{"formula": "Nb8Pd", "case": "(001) film, about 14 Å thick ({110} on the underlying cubic axes)", "xc": "PBEsol", "work function φ [eV]": 4.65}
{"formula": "BaHfP₂O₈", "sg": "C2/m, no. 12", "case": "germanium on the phosphorus site, substitution level 1/6", "xc": "PBEsol", "total spin moment ms of the cell [μB]": 1, "maximum site-projected spin moment [μB]": 0.457}
{"formula": "Fe₂Ir₂O₇", "sg": "Fd3̄m, no. 227", "xc": "PBEsol", "remark": "not the ground state", "K0 [GPa]": 190}
{"formula": "Ta₂WMn", "case": "film, in (100) orientation,, ~9 Å thick ({110} of the parent cubic lattice), outermost Mn replaced by Re", "xc": "v2-sregTM", "electronic density of states near the Fermi level (within about 0.2 eV) [states/eV per atom]": 0.741}